HSE06 run on monoclinic MgCd2HgSeTe3 (Cm) (remark: doubtful: it includes the strain energy of another functional's geometry) finished: energy of mixing from MgCd3SeTe3 and MgHg3SeTe3 in the Cm structure = -1.730 meV/atom